First-principles data

| crystal | symmetry | system | theory | result |
|---|---|---|---|---|
| GdPdAl | - | (10-10) film, about 12 Å thick | PBEsol | lattice parameter a 4.114 Å; unit-cell parameter b 7.039 Å; average nearest-neighbor distance 2.717 Å; out-of-plane distance between the outermost atoms 10.94 Å |
| MoPt | P4/mmm, tetragonal | - | HSE06 | calculated band gap Eg 0.00 eV |